First-principles data

Calculations on Mo3(P2O7)2 in P-1 with the spin-polarised Bethe-Salpeter equation (on G0W0's levels from HSE06) yield an energy of the lowest d-d exciton by the Bethe-Salpeter equation of 1.55 eV.